{"compound": "aqueous cleavage of the In-N bond of [In(OH)3-NH2]⁻ (a cluster model of InN in an alkali) by water", "system": "neat H₂O, hydrolytic route, 3 added explicit H₂O", "method": "B3LYP-D4/C-PCM", "remark": "this method missed its lab check; the metal has fewer neighbors than in many solids, so may react far more easily than its film; the metal may hold too few waters; ωB97M-V's barriers on metals are below measured ones", "ΔG at 25 °C from the lower to the upper of the two points defining the ωB97M-V barrier [kJ mol⁻¹]": 28.4}
{"compound": "aqueous-phase scission by HF of the In–O linkage in the [In(OH)3–OSi(OH)3]⁻ cluster representing a silicate of indium", "system": "3 additional explicit water molecules, 1 M etchant, pathway in which the metal first binds the incoming group", "method": "B3LYP-D4/C-PCM", "remark": "this method missed its lab check; the metal has fewer neighbors than in many solids, so may react far more easily than its film; the metal may hold too few waters; ωB97M-V's barriers on metals are below measured ones; forms with a further bridge, which can be much lower, were left out", "ΔG at 25 °C from the lower to the upper of the two points defining the ωB97M-V barrier [kJ mol⁻¹]": 24.7}